First-principles data

An In atom (bonded to 5 O at 2.09 to 2.25 Å) in amorphous In-Zn oxide (In:Zn = 2:1) (defect-free, quenched sample 6) was studied in LAK on r2SCAN geometries (remark: such values missed their lab check, which had only other elements; a learned potential made the glass), where its ¹¹⁵In quadrupolar coupling constant C_Q equals -218 MHz.